DFT results

Compound	Space group	Case	Method	Result
Mn$_3$CdN	Pm-3m, No. 221	lattice fixed to that of Mn$_3$ZnN	HSE06	density of states N(E) averaged over approximately E$_F$ ± 0.2 eV 0.282 states/eV per atom; spin polarization P close to the Fermi level -27.97 %; maximum local spin moment 3.618 μB
YAg$_3$P	P4mm, No. 99	-	rSCAN	density of states N(E) averaged over approximately E$_F$ ± 0.2 eV 0.352 states/eV per atom
BaPdGe$_3$	I4mm, No. 107	-	r2SCAN-L	density of states N(E) averaged over approximately E$_F$ ± 0.2 eV 0.415 states/eV per atom
body-centered cubic tantalum metal	-	-1.2% uniaxial strain parallel to [111]	AM05+SOC	density of states N(E) averaged over approximately E$_F$ ± 0.2 eV 1.364 states/eV per atom; average band velocity magnitude at E$_F$ 5.920 10⁵ m/s; strain energy per atom 1.320 meV/atom; σ (uniaxial, tension positive) -2.081 GPa
β-molybdenum digermanide	-	-1.2% uniaxial strain parallel to [100]	PBEsol	density of states N(E) averaged over approximately E$_F$ ± 0.2 eV 0.246 states/eV per atom; average band velocity magnitude at E$_F$ 4.024 10⁵ m/s; strain energy per atom 1.940 meV/atom; σ (uniaxial, tension positive) -3.442 GPa
NbIrZn	P-6m2, No. 187	-	r2SCAN	density of states N(E) averaged over approximately E$_F$ ± 0.2 eV 0.618 states/eV per atom; average band velocity magnitude at E$_F$ 4.842 10⁵ m/s; Drude plasma energy ħω_p averaged over directions 5.588 eV; Drude ħω_p (ab-plane component) 5.212 eV; intraband plasma frequency ω$_p$ (E ∥ c) 6.275 eV; orientationally averaged ρλ figure of merit 9.206 10⁻¹⁶ Ω m²
L12 TaCo3	Pm-3m	+1.5% biaxial strain in the (001) plane, other dimensions held	HSE06	density of states N(E) averaged over approximately E$_F$ ± 0.2 eV 0.351 states/eV per atom; average band velocity magnitude at E$_F$ 4.313 10⁵ m/s; strain energy per atom 9.954 meV/atom; average in-plane stress (tensile positive) 8.808 GPa
V$_3$Ru$_2$Ir	C2/m, No. 12	lattice fixed to that of V$_3$Co$_2$Ir	OFR2	density of states N(E) averaged over approximately E$_F$ ± 0.2 eV 1.126 states/eV per atom